Computed values

compound & case & method & remark & activation energy from the adsorbed state [eV] & ΔETS vs. isolated reactants [eV] & Ea (reverse) [eV] & effective barrier (largest energy rise from an earlier to a later state along the pathway) [eV] \\
\hline
(2×1)-reconstructed Si(100) surface with each dimer atom capped by a single Cl & etch step (*O)(*Si)(*SiCl)SiCl + HCl(g) → (*Si)(*SiCl)SiCl2···*OH (HCl adding across the Si-O back bond; O inserted in one of its back bonds), 1.18 nm² surface cell & rev-vdW-DF2//r2SCAN+rVV10 & r2SCAN+rVV10 missed its lab check on barriers & 1.12 & 0.97 & 0.04 & 1.12 \\
α-quartz SiO2(0001) with 9.7 F per nm² & etch step (*O)2SiF2 + CH3F(g) → (*O)SiF3 + *OCH3 (CH3F breaking the Si-O back bond), 1.44 nm² cell & HSE06-D3(BJ)//r2SCAN+rVV10 with a ωB97M-V cluster correction & r2SCAN+rVV10 missed its lab check on barriers & 2.91 & 2.71 & 2.23 & 2.91 \\